Computed values

Within r2SCAN+U+rVV10, Cu2Mg2(PO4)2(OH)2·5H2O [C2/c] is found to have an average atomic basin volume of copper from Bader analysis of 10.0 Å3, an average atomic basin volume of magnesium from Bader analysis of 4.6 Å3, an average atomic basin volume of hydrogen from Bader analysis of 1.7 Å3, an average atomic basin volume of phosphorus from Bader analysis of 2.8 Å3 and an average atomic basin volume of oxygen from Bader analysis of 15.4 Å3.
Within r2SCAN, Mn3NiPt4 [I4/mmm] is found to have an average atomic basin volume of manganese from Bader analysis of 10.0 Å3, an average atomic basin volume of nickel from Bader analysis of 10.8 Å3 and an average atomic basin volume of platinum from Bader analysis of 18.3 Å3.
Within r2SCAN+rVV10, Ba2CuAgP2 [P-6m2] is found to have an average atomic basin volume of barium from Bader analysis of 25.9 Å3, an average atomic basin volume of copper from Bader analysis of 18.1 Å3, an average atomic basin volume of silver from Bader analysis of 21.9 Å3 and an average atomic basin volume of phosphorus from Bader analysis of 27.6 Å3.
Within r2SCAN+rVV10, MoTe3SeBr [P-1] is found to have an average atomic basin volume of molybdenum from Bader analysis of 14.5 Å3, an average atomic basin volume of tellurium from Bader analysis of 32.6 Å3, an average atomic basin volume of selenium from Bader analysis of 29.2 Å3 and an average atomic basin volume of bromine from Bader analysis of 34.3 Å3.
Hf2ZrMo [P4/mmm] was studied in r2SCAN, where its average atomic basin volume of hafnium from Bader analysis equals 18.7 Å3, its average atomic basin volume of zirconium from Bader analysis equals 22.0 Å3 and its average atomic basin volume of molybdenum from Bader analysis equals 22.9 Å3.
Cs2Ag3Br5 [C2/m] was studied in r2SCAN+rVV10, where its average atomic basin volume of cesium from Bader analysis equals 37.1 Å3, its average atomic basin volume of silver from Bader analysis equals 20.9 Å3 and its average atomic basin volume of bromine from Bader analysis equals 35.7 Å3.
NbGaSb [P4/nmm] was studied in r2SCAN, where its average atomic basin volume of niobium from Bader analysis equals 15.9 Å3, its average atomic basin volume of gallium from Bader analysis equals 17.4 Å3 and its average atomic basin volume of antimony from Bader analysis equals 24.6 Å3.
MgIn5 [P-6m2] was studied in r2SCAN, where its average atomic basin volume of magnesium from Bader analysis equals 10.3 Å3 and its average atomic basin volume of indium from Bader analysis equals 28.5 Å3.
Within r2SCAN, VMoSi [P-62m] is found to have an average atomic basin volume of vanadium from Bader analysis of 10.1 Å3, an average atomic basin volume of molybdenum from Bader analysis of 15.7 Å3 and an average atomic basin volume of silicon from Bader analysis of 15.2 Å3.
Within r2SCAN+rVV10, C18H15NO6 [P-1] is found to have an average atomic basin volume of carbon from Bader analysis of 8.8 Å3, an average atomic basin volume of hydrogen from Bader analysis of 6.4 Å3, an average atomic basin volume of oxygen from Bader analysis of 16.1 Å3 and an average atomic basin volume of nitrogen from Bader analysis of 7.0 Å3.
Within r2SCAN+rVV10, P4O8 [C2/c] is found to have an average atomic basin volume of phosphorus from Bader analysis of 8.3 Å3 and an average atomic basin volume of oxygen from Bader analysis of 15.7 Å3.
Within r2SCAN+rVV10, C7H2Ag2O6 [C2/c] is found to have an average atomic basin volume of silver from Bader analysis of 18.7 Å3, an average atomic basin volume of hydrogen from Bader analysis of 4.6 Å3, an average atomic basin volume of carbon from Bader analysis of 7.5 Å3 and an average atomic basin volume of oxygen from Bader analysis of 13.2 Å3.
Within r2SCAN+rVV10, Ca3Sn2S7 [P63] is found to have an average atomic basin volume of calcium from Bader analysis of 13.7 Å3, an average atomic basin volume of tin from Bader analysis of 16.6 Å3 and an average atomic basin volume of sulfur from Bader analysis of 33.6 Å3.
Sc2Ni2Cu [C2/c] was studied in r2SCAN, where its average atomic basin volume of scandium from Bader analysis equals 11.3 Å3, its average atomic basin volume of nickel from Bader analysis equals 17.9 Å3 and its average atomic basin volume of copper from Bader analysis equals 17.6 Å3.
Within r2SCAN, Mg4RhAu [C2/m] is found to have an average atomic basin volume of magnesium from Bader analysis of 7.0 Å3, an average atomic basin volume of rhodium from Bader analysis of 40.3 Å3 and an average atomic basin volume of gold from Bader analysis of 38.3 Å3.
Within r2SCAN+U, YbNiO3 perovskite [P21/c] is found to have an average atomic basin volume of ytterbium from Bader analysis of 11.6 Å3, an average atomic basin volume of nickel from Bader analysis of 7.3 Å3 and an average atomic basin volume of oxygen from Bader analysis of 11.0 Å3.
ScPd8Sn2 [Immm] was studied in r2SCAN, where its average atomic basin volume of scandium from Bader analysis equals 9.9 Å3, its average atomic basin volume of palladium from Bader analysis equals 17.8 Å3 and its average atomic basin volume of tin from Bader analysis equals 16.1 Å3.
Within r2SCAN, ZrFe4Zn [F-43m] is found to have an average atomic basin volume of zirconium from Bader analysis of 13.8 Å3, an average atomic basin volume of iron from Bader analysis of 13.6 Å3 and an average atomic basin volume of zinc from Bader analysis of 14.4 Å3.
KGaSi3O8 [P-1] was studied in r2SCAN, where its average atomic basin volume of potassium from Bader analysis equals 20.5 Å3, its average atomic basin volume of gallium from Bader analysis equals 8.8 Å3, its average atomic basin volume of silicon from Bader analysis equals 2.8 Å3 and its average atomic basin volume of oxygen from Bader analysis equals 18.4 Å3.
Ba2AuGa [P21/m] was studied in r2SCAN, where its average atomic basin volume of barium from Bader analysis equals 32.7 Å3, its average atomic basin volume of gold from Bader analysis equals 38.1 Å3 and its average atomic basin volume of gallium from Bader analysis equals 34.0 Å3.
Fr5PaSe5 [C2/m] was studied in r2SCAN+rVV10, where its average atomic basin volume of francium from Bader analysis equals 43.3 Å3, its average atomic basin volume of protactinium from Bader analysis equals 21.2 Å3 and its average atomic basin volume of selenium from Bader analysis equals 41.5 Å3.
LaNiIr2Al4 [R-3m] was studied in r2SCAN, where its average atomic basin volume of lanthanum from Bader analysis equals 24.7 Å3, its average atomic basin volume of nickel from Bader analysis equals 14.1 Å3, its average atomic basin volume of iridium from Bader analysis equals 32.3 Å3 and its average atomic basin volume of aluminum from Bader analysis equals 8.3 Å3.
BaZr5N7 [Cmcm] was studied in r2SCAN, where its average atomic basin volume of barium from Bader analysis equals 21.0 Å3, its average atomic basin volume of zirconium from Bader analysis equals 11.3 Å3 and its average atomic basin volume of nitrogen from Bader analysis equals 14.3 Å3.
Within r2SCAN, Hf3Zr3CuSb2 [P-62m] is found to have an average atomic basin volume of hafnium from Bader analysis of 18.4 Å3, an average atomic basin volume of zirconium from Bader analysis of 17.8 Å3, an average atomic basin volume of copper from Bader analysis of 21.2 Å3 and an average atomic basin volume of antimony from Bader analysis of 30.4 Å3.
Sc2MgPd4Sn [R-3m] was studied in r2SCAN, where its average atomic basin volume of scandium from Bader analysis equals 10.5 Å3, its average atomic basin volume of magnesium from Bader analysis equals 5.7 Å3, its average atomic basin volume of palladium from Bader analysis equals 22.7 Å3 and its average atomic basin volume of tin from Bader analysis equals 19.6 Å3.
Within r2SCAN+rVV10, C4H16Cl4CuN2O2 [C2/c] is found to have an average atomic basin volume of nitrogen from Bader analysis of 10.1 Å3, an average atomic basin volume of hydrogen from Bader analysis of 4.1 Å3, an average atomic basin volume of copper from Bader analysis of 13.2 Å3, an average atomic basin volume of carbon from Bader analysis of 7.9 Å3, an average atomic basin volume of oxygen from Bader analysis of 20.5 Å3 and an average atomic basin volume of chlorine from Bader analysis of 30.8 Å3.
(NH4)2C6O8N6 [C2/m] was studied in r2SCAN+rVV10, where its average atomic basin volume of carbon from Bader analysis equals 8.4 Å3, its average atomic basin volume of hydrogen from Bader analysis equals 2.5 Å3, its average atomic basin volume of oxygen from Bader analysis equals 14.8 Å3 and its average atomic basin volume of nitrogen from Bader analysis equals 10.7 Å3.
Y4Si2C [C2/m] was studied in r2SCAN, where its average atomic basin volume of yttrium from Bader analysis equals 17.9 Å3, its average atomic basin volume of silicon from Bader analysis equals 30.6 Å3 and its average atomic basin volume of carbon from Bader analysis equals 20.9 Å3.
Within r2SCAN+rVV10, C18H12N2O4 [C2/c] is found to have an average atomic basin volume of carbon from Bader analysis of 10.7 Å3, an average atomic basin volume of hydrogen from Bader analysis of 6.5 Å3, an average atomic basin volume of oxygen from Bader analysis of 16.4 Å3 and an average atomic basin volume of nitrogen from Bader analysis of 7.1 Å3.
Within r2SCAN+rVV10, CdBr2·2H2O [C2/m] is found to have an average atomic basin volume of cadmium from Bader analysis of 15.8 Å3, an average atomic basin volume of oxygen from Bader analysis of 19.5 Å3, an average atomic basin volume of hydrogen from Bader analysis of 2.4 Å3 and an average atomic basin volume of bromine from Bader analysis of 36.7 Å3.
Within r2SCAN, LaAgTa2O7 [I-4m2] is found to have an average atomic basin volume of silver from Bader analysis of 24.4 Å3, an average atomic basin volume of lanthanum from Bader analysis of 17.2 Å3, an average atomic basin volume of tantalum from Bader analysis of 9.4 Å3 and an average atomic basin volume of oxygen from Bader analysis of 14.4 Å3.
Within r2SCAN, MnCo5Ga4 [P4/mmm] is found to have an average atomic basin volume of manganese from Bader analysis of 10.6 Å3, an average atomic basin volume of cobalt from Bader analysis of 12.1 Å3 and an average atomic basin volume of gallium from Bader analysis of 11.5 Å3.